Calculated properties

pristine (010) facet of Pnma NiSi (smallest lattice constant b), surface Si atom (bonded to 4 Ni and Si, and to C of the adsorbate; 0.1 Å above the adsorbate-free surface's top heavy atom) beside reacted CF3COOH (split into OH (on Si) and C2F3O (on Ni and Si)), 0.89 nm⁻² coverage by r2SCAN on r2SCAN+rVV10 geometries (remark: the thin slab distorts; the surface is metastable, as it has a lower form; other products may be lower) → ground-state QTAIM charge of Si 1.04 e, Bader charge on Si in the core-hole state, including the charge of the hole 0.20 e